DFT results

## ordered W0.5Mo0.5O3 (space group Cmm2), uniaxial strain ∥ [001]: +3%, transverse dimensions constant
DFT-PBEsol results
remark: doubtful
hole effective mass m_h* harmonically averaged over directions: 1.549 mₑ

## La2Y2N3F3 (space group Pm), ε_[001] = -1.6%, uniaxial
DFT-PBE results
hole effective mass m_h* harmonically averaged over directions: 1.157 mₑ
total energy per atom referenced to zero strain: 1.427 meV atom⁻¹
uniaxial stress (+ tensile, − compressive): -1.552 GPa

## ordered Hf0.5Zr0.25Ti0.25O2 (space group Cm), ε_[001] = +1.5%, uniaxial
DFT-PBEsol results
hole effective mass m_h* harmonically averaged over directions: 2.646 mₑ
total energy per atom referenced to zero strain: 2.267 meV atom⁻¹
uniaxial stress (+ tensile, − compressive): 3.832 GPa

## GeSi5 (space group Imm2), shear strain of +2.4% between the [100] and [001] directions
GFN1-xTB (tight binding) results
hole effective mass m_h* harmonically averaged over directions: 0.290 mₑ
total energy per atom referenced to zero strain: 2.180 meV atom⁻¹
stress in shear: 1.303 GPa

## SnCO4 (space group I-4)
PBE+D3 results
remark: doubtful
hole effective mass m_h* harmonically averaged over directions: 3.280 mₑ

## Li3AgC2O6 (space group C2/m), at p = 12 GPa
DFT-PBE results
remark: doubtful
hole effective mass m_h* harmonically averaged over directions: 1.436 mₑ

## GeSi2N4 (space group Pm)
DFT (LDA) results
hole effective mass m_h* harmonically averaged over directions: 1.075 mₑ

## Y3In2Al3N8 (space group Cm), (001) in-plane biaxial strain of -1.6%
PW91 results
remark: doubtful
hole effective mass m_h* harmonically averaged over directions: 0.665 mₑ